Computed values

| Compound | Symmetry | Case | Method | Remark | Result |
|---|---|---|---|---|---|
| wurtzite AlN | P63mc | interstitial Ta | r²SCAN | the spin is unsure; a lower state may be missing | number of singly occupied orbitals in the +5 charge state 0.0; number of singly occupied orbitals in the +3 charge state 2; number of singly occupied orbitals in the 0 charge state 1; number of singly occupied orbitals in the -1 charge state 0.0; Ta local moment for q = +3 (PAW sphere) 1.12 μB; Ta local moment for q = 0 (PAW sphere) 0.46 μB |
| zinc-blende AlSb | - | P in an interstitial position (P<sub>i</sub>) | r2SCAN+rVV10 | the spin is unsure; a lower state may be missing | number of singly occupied orbitals in the +1 charge state 0.0; number of singly occupied orbitals in the 0 charge state 1; number of singly occupied orbitals in the -1 charge state 0.0; P local moment for q = 0 (PAW sphere) 0.08 μB |
| cubic Y<sub>2</sub>O<sub>3</sub> | - | Be substitutional on Y (BeY), at the 8a Wyckoff position with 6 O nearest neighbours, average distance 2.28 Å | r²SCAN | - | number of singly occupied orbitals in the +3 charge state 0.0; number of singly occupied orbitals in the +2 charge state 1; number of singly occupied orbitals in the +1 charge state 0.0; number of singly occupied orbitals in the 0 charge state 1; number of singly occupied orbitals in the -1 charge state 0.0 |
| rutile (TiO<sub>2</sub>) | - | Ge substitutional on Ti (GeTi) | r²SCAN | - | number of singly occupied orbitals in the +1 charge state 1; number of singly occupied orbitals in the 0 charge state 0.0 |
| InAl<sub>7</sub>N<sub>8</sub> | No. 8 | Mg substitutional on In (MgIn), ordered phase of the alloy | r²SCAN | - | number of singly occupied orbitals in the 0 charge state 1; number of singly occupied orbitals in the -1 charge state 0.0 |
| monoclinic HfO2 | P21/c | Si on O's site, on the 4e site with 3 Hf + 1 O neighbours at a mean 2.19 Å | r²SCAN | - | number of singly occupied orbitals in the -4 charge state 0.0; Si local moment for q = -3 (PAW sphere) -0.01 μB |
| GeSi<sub>3</sub> | No. 115 | Ru in an interstitial position (Ru<sub>i</sub>), ordered phase of the alloy | r²SCAN | the spin is unsure; a lower state may be missing | number of singly occupied orbitals in the +1 charge state 1; number of singly occupied orbitals in the 0 charge state 2; Ru local moment for q = +1 (PAW sphere) 0.60 μB; Ru local moment for q = 0 (PAW sphere) 1.09 μB |
| ferroelectric LiNbO3 | R3c | Sn on Nb's site | r²SCAN | - | number of singly occupied orbitals in the +3 charge state 0.0; number of singly occupied orbitals in the 0 charge state 1; number of singly occupied orbitals in the -1 charge state 0.0 |
| cubic CaF<sub>2</sub> | - | Si substitutional on F (SiF) | r²SCAN | the spin is unsure | number of singly occupied orbitals in the -2 charge state 1; number of singly occupied orbitals in the -3 charge state 0.0; Si local moment for q = +2 (PAW sphere) 0.28 μB; Si local moment for q = 0 (PAW sphere) 0.28 μB; Si local moment for q = -1 (PAW sphere) 0.54 μB; Si local moment for q = -2 (PAW sphere) 0.26 μB |
| ScAl<sub>7</sub>N<sub>8</sub> | No. 8 | S substitutional on N (SN), ordered-alloy cell, site 2a, Al coordination number 4, mean interatomic distance to these Al atoms 1.94 Å | r²SCAN | - | number of singly occupied orbitals in the +1 charge state 0.0; number of singly occupied orbitals in the 0 charge state 1 |
| normal spinel MgAl<sub>2</sub>O<sub>4</sub> | - | C substitutional on O (CO) | r²SCAN | the spin is unsure | number of singly occupied orbitals in the +4 charge state 0.0; number of singly occupied orbitals in the +3 charge state 1; number of singly occupied orbitals in the +2 charge state 0.0; number of singly occupied orbitals in the +1 charge state 3; number of singly occupied orbitals in the 0 charge state 2; number of singly occupied orbitals in the -1 charge state 1 |
| CuAu-ordered GaAlAs2 | P-4m2 | Pt on Al's site, an ordered alloy | r²SCAN | the spin is unsure | number of singly occupied orbitals in the +2 charge state 1; number of singly occupied orbitals in the -2 charge state 1; Pt local moment for q = +2 (PAW sphere) 0.27 μB; Pt local moment for q = -2 (PAW sphere) 0.33 μB |
| α-Al2O3 | R-3c | interstitial Ar | r²SCAN | the spin is unsure; a lower state may be missing | number of singly occupied orbitals in the +3 charge state 1; number of singly occupied orbitals in the 0 charge state 0.0; number of singly occupied orbitals in the -2 charge state 0.0; Ar local moment for q = +3 (PAW sphere) 0.01 μB |
| cuprite Cu<sub>2</sub>O | - | Bi substitutional on Cu (BiCu) | r²SCAN | the spin is unsure | number of singly occupied orbitals in the +2 charge state 0.0; number of singly occupied orbitals in the +1 charge state 1; number of singly occupied orbitals in the 0 charge state 2; number of singly occupied orbitals in the -1 charge state 1; Bi local moment for q = +1 (PAW sphere) 0.30 μB; Bi local moment for q = 0 (PAW sphere) 0.57 μB |
| tausonite (SrTiO<sub>3</sub>) | - | W substitutional on Sr (WSr) | r²SCAN | the spin is unsure | number of singly occupied orbitals in the +4 charge state 0.0; number of singly occupied orbitals in the +3 charge state 1; number of singly occupied orbitals in the +2 charge state 2; W local moment for q = +2 (PAW sphere) 1.61 μB |
| monoclinic ZrO2 | P21/c | interstitial Ni | r²SCAN | a lower state may be missing | number of singly occupied orbitals in the +3 charge state 1; number of singly occupied orbitals in the +2 charge state 0.0; number of singly occupied orbitals in the +1 charge state 1; number of singly occupied orbitals in the 0 charge state 0.0; Ni local moment for q = +3 (PAW sphere) 0.71 μB; Ni local moment for q = +1 (PAW sphere) 0.87 μB |
| YAl3N4 | Cm | Ti on Al's site, an ordered alloy, on the 2a site with 4 N neighbours at a mean 1.95 Å | r²SCAN | - | number of singly occupied orbitals in the +1 charge state 0.0; number of singly occupied orbitals in the 0 charge state 1 |
| Si<sub>2</sub>CN<sub>4</sub> | No. 41 | P substitutional on N (PN), 8b site, CN = 1 (C), d<sub>avg</sub> = 1.21 Å | r²SCAN | - | number of singly occupied orbitals in the +2 charge state 0.0; number of singly occupied orbitals in the +1 charge state 1; number of singly occupied orbitals in the 0 charge state 0.0; P local moment for q = +1 (PAW sphere) 0.30 μB |
| Ge-I | - | Ti in an interstitial position (Ti<sub>i</sub>) | r²SCAN | the spin is unsure; a lower state may be missing | number of singly occupied orbitals in the +2 charge state 2; number of singly occupied orbitals in the +1 charge state 3; Ti local moment for q = +2 (PAW sphere) 1.30 μB; Ti local moment for q = +1 (PAW sphere) 1.61 μB |
| InSb-I | - | Ru substitutional on In (RuIn) | r2SCAN+rVV10 | the spin is unsure | number of singly occupied orbitals in the +1 charge state 0.0; number of singly occupied orbitals in the 0 charge state 1; Ru local moment for q = 0 (PAW sphere) 0.56 μB |
| wurtzite CdSe | - | Fe substitutional on Cd (FeCd) | r2SCAN+rVV10 | - | number of singly occupied orbitals in the +1 charge state 5; number of singly occupied orbitals in the 0 charge state 4; Fe local moment for q = +1 (PAW sphere) 3.71 μB; Fe local moment for q = 0 (PAW sphere) 3.44 μB |
| WO<sub>3</sub> | No. 14 | Si substitutional on W (SiW) | r²SCAN | - | number of singly occupied orbitals in the +1 charge state 1; number of singly occupied orbitals in the 0 charge state 0.0; number of singly occupied orbitals in the -2 charge state 0.0 |
| C | Fd-3m | interstitial Ar | r²SCAN | the spin is unsure; a lower state may be missing | number of singly occupied orbitals in the +2 charge state 0.0; number of singly occupied orbitals in the +1 charge state 1; number of singly occupied orbitals in the 0 charge state 0.0; Ar local moment for q = +1 (PAW sphere) 0.01 μB |
| 4H-SiC | - | Bi substitutional on Si (BiSi), 2b site, CN = 4 (C), d<sub>avg</sub> = 1.89 Å | r²SCAN | - | number of singly occupied orbitals in the 0 charge state 1 |